First-principles data

We ran transition-state theory on RPBE with rev-vdW-DF2's prefactor on an individual Hf adatom on the bare Ta-terminated (0001) face of θ-phase TaN (remark: the same calculation in r2SCAN+rVV10 missed its lab check on barriers) and found that its per-path rate constant for hopping in the lowest-barrier direction at 25 °C is 2.7e+08 s⁻¹, its per-path rate constant for hopping in the lowest-barrier direction at 100 °C is 1.6e+09 s⁻¹, its per-path rate constant for hopping in the lowest-barrier direction at 250 °C is 1.2e+10 s⁻¹ and its per-path rate constant for hopping in the lowest-barrier direction at 400 °C is 3.5e+10 s⁻¹.
When a nearest-neighbor In(Sn)–Nb(Sn) pair in rutile stannic oxide (No. 136) (charge +1, spin 1/2, about Cs symmetry, nucleus: Sn with 6 O at 2.06 to 2.08 Å, 3.7 Å from the atom with the most spin) is calculated with DD-PBE0 on HSE06 geometries (remark: the isotropic part lacks core polarization), the isotropic component of the tin-119 hyperfine tensor is 12.0 MHz and the ¹¹⁹Sn dipolar hyperfine coupling T (A∥ = a_iso + 2T) is -0.45 MHz.
When As on Ge's site next to a vacancy of Ge in diamond-cubic Ge (Fd-3m) (net spin 0 μB at charge -1 and 1 μB at charge -2) is calculated with DD-r2SCAN (remark: the spin is unsure; depends on the cell's size), the (1-/2-) defect level above the top of the valence band is 0.36 eV and the (1-/2-) defect level below the bottom of the conduction band is 0.34 eV.
When the O(C) defect in 3C-silicon carbide (No. 216) (q = +2) is calculated with r2SCAN + T-matrix (remark: not checked against measurements; the defect's scattering is probably a little low; a charged defect's resonance can depend on the cell's size), the lowest resonance frequency of phonon scattering from scattering phase shifts, sharp and broad resonances alike is 6.2 THz.
We ran PBEsol on r2SCAN geometries on substitutional Bi on the Ta site in amorphous Cu50Ta50 (averaged over the different sites) (remark: the same calculation in r2SCAN missed its lab check; a learned potential made the glass; some hops end in hardly any well; only 2 sites gave a value; sites were chosen for an easy hop of the host's atom) and found that its vacancy-assisted diffusion activation energy measured from the Ta self-diffusion value (difference of migration barriers, less the binding to the vacancy) is -0.89 eV.
We ran HSE on interstitial H near the interface of SiO2 on GaN(1-100) (5.3 Å into the GaN from interface 1, bonded to 1 N at charge +1, bonded to 3 Ga at charge -1, Fermi level at the VBM of GaN, against H2 molecules) (remark: one site in one model; not checked against measurements) and found that its formation energy of the 0 charge state is 2.98 eV and its formation energy of the -1 charge state is 4.90 eV.
We ran rev-vdW-DF2 on N(CH3)2-precovered (3.7 nm⁻²), Si-terminated Mo3Si(110) with adsorbed MoI4 (simulation cell of 1.35 nm² in the surface plane) (remark: the layer rearranges into a higher form than its reference, and a lower one may exist; the search may have missed a lower arrangement of the layer) and found that its minimum bond length from adsorbed-species molybdenum to surface silicon is 2.63 angstrom, its shortest bond from adsorbate Mo to surface Mo is 2.68 angstrom, its minimum bond length from adsorbed-species iodine to surface silicon is 2.86 angstrom, its minimum bond length from adsorbed-species iodine to surface molybdenum is 2.85 angstrom and its max. Mo-I bond length (adsorbate) is 2.91 angstrom.
We ran HSE06 on r2SCAN geometries on the metal with the most spin at an O vacancy (charge +1) in amorphous oxide of In and Ga in the atomic ratio 1:1 (remark: not checked against measurements; a learned potential made the glass; this method's Ga and In couplings were 30 to 70% too small in two measured radicals; the isotropic part lacks core polarization; such forms are almost never the stable ones; some sites may ionize in a larger cell; some sites aren't minima in HSE06) and found that its A_iso(⁶⁹Ga), averaged over 15 sites where that is Ga is 1758 MHz, its lowest isotropic hyperfine constant a_iso for ⁶⁹Ga of 15 sites where that is Ga is 686 MHz, its isotropic ⁶⁹Ga hyperfine coupling, highest of 15 sites where that is Ga is 3635 MHz, its site-to-site 1σ variation in the isotropic hyperfine coupling of ⁶⁹Ga over the 15 sites where that is Ga is 801 MHz and its isotropic ⁶⁹Ga hyperfine coupling (mean over the 12 sites where it's bonded to 3 O) is 1842 MHz.